DFT results

| Compound | Case | Method | Minimum Ni–C distance between central atom and ligand [angstrom] | Maximum Ni–C distance (central atom to ligand) [angstrom] | r(Ni-F) [angstrom] | EtCp-Ni-F angle [degrees] |
|---|---|---|---|---|---|---|
| gaseous Ni(EtCp)F⁺ | doublet, cation of: (ethylcyclopentadienyl)fluoronickel | ωB97X-D3(BJ) | 2.088 | 2.158 | 1.712 | 148 |